When CdBeTe2 in Pna21 is calculated with r2SCAN+rVV10, the lattice thermal conductivity along the a axis at 300 K from the Boltzmann transport equation with r2SCAN is 5.30 W m⁻¹ K⁻¹, the lattice thermal conductivity along the b axis at 300 K (BTE, r2SCAN) is 6.11 W m⁻¹ K⁻¹, the lattice contribution to the c-axis thermal conductivity at 300 K from Boltzmann transport theory at the r2SCAN level is 5.98 W m⁻¹ K⁻¹, the r2SCAN BTE mean free path Λ_50 at 50% thermal conductivity accumulation at 300 K is 252.5 nm, the average lattice thermal conductivity κ_L at 300 K without isotope scattering (Boltzmann transport equation, r2SCAN) is 5.93 W m⁻¹ K⁻¹ and the 4-phonon to total scattering rate ratio for heat-carrying modes (phonon BTE, r2SCAN, 300 K) is 11.4 %.
We ran r2SCAN+rVV10 on Y2AuTe in Cmcm (remark: without scattering by electrons; metallic, and in good metals electrons carry most of the heat; the lattice part leaves out scattering by electrons, so may be too high) and found that its lattice thermal conductivity along the a axis at 300 K from the Boltzmann transport equation with r2SCAN is 4.79 W m⁻¹ K⁻¹, its lattice thermal conductivity along the b axis at 300 K (BTE, r2SCAN) is 1.91 W m⁻¹ K⁻¹, its lattice contribution to the c-axis thermal conductivity at 300 K from Boltzmann transport theory at the r2SCAN level is 6.16 W m⁻¹ K⁻¹, its average lattice thermal conductivity κ_L at 300 K without isotope scattering (Boltzmann transport equation, r2SCAN) is 4.33 W m⁻¹ K⁻¹ and its max. principal κ_L (300 K, BTE, r2SCAN) is 6.16 W m⁻¹ K⁻¹.
When LiBeSb in P63mc is calculated with r2SCAN, the lattice thermal conductivity along the a axis at 300 K from the Boltzmann transport equation with r2SCAN is 8.87 W m⁻¹ K⁻¹, the lattice thermal conductivity along the b axis at 300 K (BTE, r2SCAN) is 8.87 W m⁻¹ K⁻¹, the lattice contribution to the c-axis thermal conductivity at 300 K from Boltzmann transport theory at the r2SCAN level is 10.53 W m⁻¹ K⁻¹, the r2SCAN BTE mean free path Λ_50 at 50% thermal conductivity accumulation at 300 K is 40.3 nm, the average lattice thermal conductivity κ_L at 300 K without isotope scattering (Boltzmann transport equation, r2SCAN) is 9.60 W m⁻¹ K⁻¹ and the 4-phonon to total scattering rate ratio for heat-carrying modes (phonon BTE, r2SCAN, 300 K) is 16.5 %.
When Al₂COTi₄ in P3̄m1, No. 164 is calculated with r2SCAN (remark: without scattering by electrons; metallic, and in good metals electrons carry most of the heat; the lattice part leaves out scattering by electrons, so may be too high), the lattice thermal conductivity along the a axis at 300 K from the Boltzmann transport equation with r2SCAN is 28.22 W m⁻¹ K⁻¹, the lattice thermal conductivity along the b axis at 300 K (BTE, r2SCAN) is 28.22 W m⁻¹ K⁻¹, the lattice contribution to the c-axis thermal conductivity at 300 K from Boltzmann transport theory at the r2SCAN level is 12.28 W m⁻¹ K⁻¹, the average lattice thermal conductivity κ_L at 300 K without isotope scattering (Boltzmann transport equation, r2SCAN) is 24.54 W m⁻¹ K⁻¹ and the max. principal κ_L (300 K, BTE, r2SCAN) is 28.22 W m⁻¹ K⁻¹.
When CaO₃Zn₂ in Cmc2₁, No. 36 is calculated with r2SCAN, the lattice thermal conductivity along the a axis at 300 K from the Boltzmann transport equation with r2SCAN is 7.25 W m⁻¹ K⁻¹, the lattice thermal conductivity along the b axis at 300 K (BTE, r2SCAN) is 8.62 W m⁻¹ K⁻¹, the lattice contribution to the c-axis thermal conductivity at 300 K from Boltzmann transport theory at the r2SCAN level is 10.70 W m⁻¹ K⁻¹, the r2SCAN BTE mean free path Λ_50 at 50% thermal conductivity accumulation at 300 K is 16.4 nm, the average lattice thermal conductivity κ_L at 300 K without isotope scattering (Boltzmann transport equation, r2SCAN) is 9.07 W m⁻¹ K⁻¹ and the 4-phonon to total scattering rate ratio for heat-carrying modes (phonon BTE, r2SCAN, 300 K) is 11.9 %.
We ran r2SCAN+rVV10 on I-copper tungsten selenide and found that its lattice thermal conductivity along the a axis at 300 K from the Boltzmann transport equation with r2SCAN is 6.24 W m⁻¹ K⁻¹, its lattice thermal conductivity along the b axis at 300 K (BTE, r2SCAN) is 6.24 W m⁻¹ K⁻¹, its lattice contribution to the c-axis thermal conductivity at 300 K from Boltzmann transport theory at the r2SCAN level is 1.33 W m⁻¹ K⁻¹, its r2SCAN BTE mean free path Λ_50 at 50% thermal conductivity accumulation at 300 K is 48.4 nm, its average lattice thermal conductivity κ_L at 300 K without isotope scattering (Boltzmann transport equation, r2SCAN) is 4.69 W m⁻¹ K⁻¹ and its 4-phonon to total scattering rate ratio for heat-carrying modes (phonon BTE, r2SCAN, 300 K) is 11.0 %.
When ordered ZnSe₀.₇₅S₀.₂₅ in R3m, No. 160 is calculated with r2SCAN, the lattice thermal conductivity along the a axis at 300 K from the Boltzmann transport equation with r2SCAN is 16.01 W m⁻¹ K⁻¹, the lattice thermal conductivity along the b axis at 300 K (BTE, r2SCAN) is 16.01 W m⁻¹ K⁻¹, the lattice contribution to the c-axis thermal conductivity at 300 K from Boltzmann transport theory at the r2SCAN level is 14.35 W m⁻¹ K⁻¹, the r2SCAN BTE mean free path Λ_50 at 50% thermal conductivity accumulation at 300 K is 214.6 nm, the average lattice thermal conductivity κ_L at 300 K without isotope scattering (Boltzmann transport equation, r2SCAN) is 16.13 W m⁻¹ K⁻¹ and the Γ_4ph/Γ_total of heat-carrying phonons (r2SCAN, 300 K) is 14.2 %.
We ran r2SCAN on Cd₂In₂O₅ in R3m, No. 160 and found that its lattice thermal conductivity along the a axis at 300 K from the Boltzmann transport equation with r2SCAN is 6.39 W m⁻¹ K⁻¹, its lattice thermal conductivity along the b axis at 300 K (BTE, r2SCAN) is 6.39 W m⁻¹ K⁻¹, its lattice contribution to the c-axis thermal conductivity at 300 K from Boltzmann transport theory at the r2SCAN level is 4.20 W m⁻¹ K⁻¹, its r2SCAN BTE mean free path Λ_50 at 50% thermal conductivity accumulation at 300 K is 20.2 nm, its average lattice thermal conductivity κ_L at 300 K without isotope scattering (Boltzmann transport equation, r2SCAN) is 5.70 W m⁻¹ K⁻¹ and its 4-phonon to total scattering rate ratio for heat-carrying modes (phonon BTE, r2SCAN, 300 K) is 15.5 %.
When YBO3 in Cmcm is calculated with r2SCAN, the lattice thermal conductivity along the a axis at 300 K from the Boltzmann transport equation with r2SCAN is 6.48 W m⁻¹ K⁻¹, the lattice thermal conductivity along the b axis at 300 K (BTE, r2SCAN) is 7.20 W m⁻¹ K⁻¹, the lattice contribution to the c-axis thermal conductivity at 300 K from Boltzmann transport theory at the r2SCAN level is 9.91 W m⁻¹ K⁻¹, the r2SCAN BTE mean free path Λ_50 at 50% thermal conductivity accumulation at 300 K is 66.5 nm, the average lattice thermal conductivity κ_L at 300 K without isotope scattering (Boltzmann transport equation, r2SCAN) is 7.89 W m⁻¹ K⁻¹ and the 4-phonon to total scattering rate ratio for heat-carrying modes (phonon BTE, r2SCAN, 300 K) is 4.1 %.
When CuGaMg₂Se₄ in I4̄2m, No. 121 is calculated with r2SCAN, the lattice thermal conductivity along the a axis at 300 K from the Boltzmann transport equation with r2SCAN is 5.91 W m⁻¹ K⁻¹, the lattice thermal conductivity along the b axis at 300 K (BTE, r2SCAN) is 5.91 W m⁻¹ K⁻¹, the lattice contribution to the c-axis thermal conductivity at 300 K from Boltzmann transport theory at the r2SCAN level is 5.49 W m⁻¹ K⁻¹, the r2SCAN BTE mean free path Λ_50 at 50% thermal conductivity accumulation at 300 K is 95.0 nm, the average lattice thermal conductivity κ_L at 300 K without isotope scattering (Boltzmann transport equation, r2SCAN) is 5.88 W m⁻¹ K⁻¹ and the 4-phonon to total scattering rate ratio for heat-carrying modes (phonon BTE, r2SCAN, 300 K) is 16.7 %.
We ran r2SCAN on Ti3Sn7O20 in Cmmm and found that its lattice thermal conductivity along the a axis at 300 K from the Boltzmann transport equation with r2SCAN is 15.49 W m⁻¹ K⁻¹, its lattice thermal conductivity along the b axis at 300 K (BTE, r2SCAN) is 14.61 W m⁻¹ K⁻¹, its lattice contribution to the c-axis thermal conductivity at 300 K from Boltzmann transport theory at the r2SCAN level is 18.67 W m⁻¹ K⁻¹, its r2SCAN BTE mean free path Λ_50 at 50% thermal conductivity accumulation at 300 K is 58.8 nm, its average lattice thermal conductivity κ_L at 300 K without isotope scattering (Boltzmann transport equation, r2SCAN) is 16.62 W m⁻¹ K⁻¹ and its 4-phonon to total scattering rate ratio for heat-carrying modes (phonon BTE, r2SCAN, 300 K) is 3.8 %.